Calculated properties

Compound  Space group  System  Functional  Remark  Vacancy-induced change in total magnetic moment [Bohr magnetons]
Hg2CdZnS4  P2221  neutral Zn vacancy  r²SCAN  -  0.00
LuAgSi2O6  C2/c  V_O^0 center  HSE06  -  0.00
LuBi11W4Te4O42  P1  V_O^0 center  r2SCAN+U  -  0.00
Nb10Co2Pt3  Pmn2_1  V_Co^0 center  r²SCAN  -  1.33
BaCd4Al12Se9S12  Fmm2  neutral Cd vacancy  r²SCAN  -  0.00
Mg3Ni4ScTi8O24  R-3  V_O^0 center  r²SCAN  -  0.00
In2Si2O7  C2/m  neutral O vacancy  r²SCAN  -  0.00
Fe2VSi  Ama2  v_Fe^0 center  r²SCAN  -  -5.22
Cu3ZnGa2Si5AsP12  I-4  V_Cu^0 center  r²SCAN  -  0.00
Y8Al3N6  P-3m1  V_Al^0 center  r²SCAN  -  0.00
MgCdZn2Se4  I-42m  neutral Se vacancy  r2SCAN+rVV10  -  0.00
Gd6WO12  R-3  neutral O vacancy  r²SCAN  -  0.00
CaNd2Os3Si9  Cmmm  V_Nd^0 center  r²SCAN  4f moments left out  0.00
Mg2CoNiIr2  Cmcm  neutral Mg vacancy  r²SCAN  -  0.31
Ca4Ni11FeO16  P1  neutral Ni vacancy  r2SCAN+U  -  2
W5Re2C7  Amm2  neutral C vacancy  r²SCAN  -  0.00
SnNbS2  P63/mmc  neutral Sn vacancy  r²SCAN  -  0.00
CaMnSiO5  C2/c  V_O^0 center  B3LYP  -  0.00
Y2MgNiO6  P2_1/c  V_O^0 center  r²SCAN  -  0.00
TaMo2Ga2B4  P4_2/mmc  V_Ga^0 center  r²SCAN  -  0.00
Sc19Ti13N32  R32  V_N^0 center  r²SCAN  -  0.00
Si39C41  Pm  V_Si^0 center  r²SCAN  -  0.00
LiSr3CdAsS3  R3m  V_S^0 center  r²SCAN  -  0.00
Sr4AlTi3O12  Im-3m  neutral O vacancy  r²SCAN  -  1.05